Computed values

gaseous Zn(OtBu), name: (tert-butoxo)zinc; ωB97M-V//ωB97X-D3(BJ); Zn 4s share of the orbital emptied by vertical ionization: 62 %; O 2p share of the orbital emptied by vertical ionization: 20 %; share of the orbital emptied by vertical ionization that lies outside the free atoms' occupied shells: 11 %; root-mean-square radius of the orbital emptied by vertical ionization: 1.9 Å
gaseous Zn(OiPr), name: isopropoxozinc; ωB97M-V//ωB97X-D3(BJ); Zn 4s share of the orbital emptied by vertical ionization: 61 %; O 2p share of the orbital emptied by vertical ionization: 20 %; share of the orbital emptied by vertical ionization that lies outside the free atoms' occupied shells: 11 %; root-mean-square radius of the orbital emptied by vertical ionization: 1.9 Å